First-principles data

formula	symmetry	method	remark	ΔH$_{mix}$ relative to Mg$_{2}$CdSe$_{3}$ (Cc) and Mg$_{2}$HgSe$_{3}$ (Cc) [meV atom⁻¹]
Mg$_{4}$CdHgSe$_{6}$	P1, No. 1	HSE12	doubtful: it includes the strain energy of another functional's geometry	0.048